Computed values

HSEsol gives GeSi5 (010) (Pmn2_1, #31) (11.6 Å film, hydrogen-capped) an electron affinity of 3.55 eV.